DFT results

DFT (r2SCAN) run on Ti2Ru3Ga in P-3m1, No. 164 finished: interband ε2 (0.5 eV) = 40, interband ε2 (0.75 eV) = 25, interband ε2 (1 eV) = 16, interband ε2 (1.25 eV) = 12, interband ε2 (1.5 eV) = 13, interband ε2 (2 eV) = 30
DFT (r2SCAN) run on Y4SiAsS2 in P2/m, No. 10 finished: interband ε2 (0.5 eV) = 1.7, interband ε2 (0.75 eV) = 1.1, interband ε2 (1 eV) = 2.2, interband ε2 (1.25 eV) = 3.8, interband ε2 (1.5 eV) = 6.9, interband ε2 (2 eV) = 7.8
DFT (r2SCAN) run on Ca3MgAg4 in P4/mmm, No. 123 finished: interband ε2 (3 eV) = 2.2, interband ε2 (5 eV) = 3.1
DFT (r2SCAN) run on Y3Ni2Ir7 in R-3m, No. 166 finished: interband ε2 (3 eV) = 18, interband ε2 (5 eV) = 6.1
DFT (r2SCAN) run on Zr6IrZn in R-3, No. 148 finished: interband ε2 (0.5 eV) = 95, interband ε2 (0.75 eV) = 68, interband ε2 (1 eV) = 47, interband ε2 (1.25 eV) = 38, interband ε2 (1.5 eV) = 34, interband ε2 (2 eV) = 26
r2SCAN+rVV10 run on CsHgTe2 in Cccm, No. 66 finished: interband ε2 (0.5 eV) = 8.0, interband ε2 (0.75 eV) = 6.2, interband ε2 (1 eV) = 5.2, interband ε2 (1.25 eV) = 2.2, interband ε2 (1.5 eV) = 2.6, interband ε2 (2 eV) = 3.6
DFT (r2SCAN) run on In2AsSe in P4/mmm finished: interband ε2 (0.5 eV) = 1.9, interband ε2 (0.75 eV) = 2.5, interband ε2 (1 eV) = 2.4, interband ε2 (1.25 eV) = 3.9, interband ε2 (1.5 eV) = 6.6, interband ε2 (2 eV) = 12
DFT (r2SCAN) run on ZrCu in P21/m finished: interband ε2 (3 eV) = 12, interband ε2 (5 eV) = 6.9
DFT (r2SCAN) run on Sr2CaPd3As4 in P-4m2, No. 115 finished: interband ε2 (0.5 eV) = 38, interband ε2 (0.75 eV) = 36, interband ε2 (1 eV) = 25, interband ε2 (1.25 eV) = 20, interband ε2 (1.5 eV) = 9.3, interband ε2 (2 eV) = 5.7
DFT (r2SCAN) run on PtPS in P213, No. 198 finished: interband ε2 (3 eV) = 11, interband ε2 (5 eV) = 8.4
DFT (r2SCAN) run on Ca3Ge3Si in C2/m finished: interband ε2 (3 eV) = 17, interband ε2 (5 eV) = 7.4
DFT (r2SCAN) run on Y4Pd3Ga16 in P4/mmm, No. 123 finished: interband ε2 (3 eV) = 19, interband ε2 (5 eV) = 8.5
DFT (r2SCAN) run on SrAu10Ge2 in Fmmm, No. 69 finished: interband ε2 (3 eV) = 9.0, interband ε2 (5 eV) = 5.4
DFT (r2SCAN) run on YGa5 in Cmmm, No. 65 finished: interband ε2 (3 eV) = 15, interband ε2 (5 eV) = 4.5
DFT (r2SCAN) run on Y2Ru2Al in C2/c finished: interband ε2 (0.5 eV) = 54, interband ε2 (0.75 eV) = 31, interband ε2 (1 eV) = 37, interband ε2 (1.25 eV) = 33, interband ε2 (1.5 eV) = 28, interband ε2 (2 eV) = 23
DFT (r2SCAN) run on MgCrSe2 in P4/mmm, No. 123 finished: interband ε2 (0.5 eV) = 11, interband ε2 (0.75 eV) = 20, interband ε2 (1 eV) = 5.0, interband ε2 (1.25 eV) = 1.4, interband ε2 (1.5 eV) = 0.88, interband ε2 (2 eV) = 0.45
r2SCAN+rVV10 run on LaAuSnS in R-3m finished: interband ε2 (0.5 eV) = 10, interband ε2 (0.75 eV) = 9.3, interband ε2 (1 eV) = 10, interband ε2 (1.25 eV) = 22, interband ε2 (1.5 eV) = 14, interband ε2 (2 eV) = 11
DFT (r2SCAN) run on ZrPd6Zn5 in Cmmm, No. 65 finished: interband ε2 (0.5 eV) = 56, interband ε2 (0.75 eV) = 31, interband ε2 (1 eV) = 24, interband ε2 (1.25 eV) = 25, interband ε2 (1.5 eV) = 25, interband ε2 (2 eV) = 24
DFT (r2SCAN) run on Zr2V3W in R-3m, No. 166 finished: interband ε2 (3 eV) = 18, interband ε2 (5 eV) = 11
DFT (r2SCAN) run on Mg2TiFeRh4 in P4/mmm, No. 123 finished: interband ε2 (3 eV) = 21, interband ε2 (5 eV) = 8.0
DFT (r2SCAN) run on YRuSi2 in P21/m, No. 11 finished: interband ε2 (3 eV) = 14, interband ε2 (5 eV) = 9.6
DFT (r2SCAN) run on Ba2ZrVS6 in Fm-3m finished: interband ε2 (0.5 eV) = 21, interband ε2 (0.75 eV) = 3.4, interband ε2 (1 eV) = 5.2, interband ε2 (1.25 eV) = 7.4, interband ε2 (1.5 eV) = 6.8, interband ε2 (2 eV) = 5.9
DFT (r2SCAN) run on ScRuPdZn in Pmmm, No. 47 finished: interband ε2 (0.5 eV) = 18, interband ε2 (0.75 eV) = 26, interband ε2 (1 eV) = 26, interband ε2 (1.25 eV) = 18, interband ε2 (1.5 eV) = 19, interband ε2 (2 eV) = 22
DFT (r2SCAN) run on Ca4Pt3 in R-3m, No. 166 finished: interband ε2 (0.5 eV) = 34, interband ε2 (0.75 eV) = 43, interband ε2 (1 eV) = 35, interband ε2 (1.25 eV) = 20, interband ε2 (1.5 eV) = 14, interband ε2 (2 eV) = 17
DFT (r2SCAN) run on CaY2 in P-3m1, No. 164 finished: interband ε2 (0.5 eV) = 60, interband ε2 (0.75 eV) = 34, interband ε2 (1 eV) = 29, interband ε2 (1.25 eV) = 24, interband ε2 (1.5 eV) = 22, interband ε2 (2 eV) = 13
DFT (r2SCAN) run on SrYZn2 in P4/mmm, No. 123 finished: interband ε2 (3 eV) = 8.4, interband ε2 (5 eV) = 4.4
DFT (r2SCAN) run on η-MgZn2 in P63/mmc finished: interband ε2 (3 eV) = 11, interband ε2 (5 eV) = 2.0
DFT (r2SCAN) run on Ni4S in P-421c, No. 114 finished: interband ε2 (0.5 eV) = 90, interband ε2 (0.75 eV) = 54, interband ε2 (1 eV) = 38, interband ε2 (1.25 eV) = 22, interband ε2 (1.5 eV) = 18, interband ε2 (2 eV) = 19
DFT (r2SCAN) run on YRuSn2 in Cmcm, No. 63 finished: interband ε2 (3 eV) = 15, interband ε2 (5 eV) = 11
DFT (r2SCAN) run on NbMn2Pt in P4/mmm, No. 123 finished: interband ε2 (3 eV) = 20, interband ε2 (5 eV) = 9.3
DFT (r2SCAN) run on SrNiAgGe in P4/nmm finished: interband ε2 (0.5 eV) = 53, interband ε2 (0.75 eV) = 31, interband ε2 (1 eV) = 20, interband ε2 (1.25 eV) = 16, interband ε2 (1.5 eV) = 12, interband ε2 (2 eV) = 9.4
DFT (r2SCAN) run on Nb2CoPd in P4/mmm, No. 123 finished: interband ε2 (3 eV) = 17, interband ε2 (5 eV) = 12